Computed values

compound	symmetry	theory	interband contribution to ε2 at 3 eV	interband contribution to ε2 at 5 eV
UNb2O7	Cmcm	r2SCAN+U	0.51	6.5
Er6Ni2Ga	Immm, orthorhombic	r2SCAN	12	5.6